Calculated properties

Compound & Case & Functional & ¹¹⁵In nuclear quadrupole coupling constant [MHz] & Voronoi spin population of the atom [electrons] \\
\hline
rutile tin(IV) oxide & (In$_{\mathrm{Sn}}$–Al$_{\mathrm{Sn}}$) defect complex, charge -1, spin 1/2, about Cs symmetry, nucleus: In with 6 O at 2.11 to 2.31 Å, part of the defect, 2.31 Å from the atom with the most spin & r²SCAN on HSE06 geometries & 152 & -0.005 \\